Within HSE06, MgCd2S3 (P-3m1, #164) is found to have a calculated VBM–CBM gap of 1.92 eV.
Ca2Cu2AsSb (P-6m2, #187) (+2.4% (10-10) biaxial strain) was studied in LDA, where its frequency of the lowest Γ-point optical mode (negative values denote imaginary frequencies) equals 46.62 cm⁻¹.